First-principles data

TiNbN [P4/nmm] | PET-OMat-S (machine-learned potential) | volume 12.9 Å³ per atom